Computed values

compound	space group	functional	V/N [Å³ per atom]
CuAgTe₄O₁₀	P1̄	MACE-MPA-0+D3(BJ) (machine-learned potential)	15
Al$_{3}$GaAs$_{2}$PSb	Cm	DFT-HSE06	24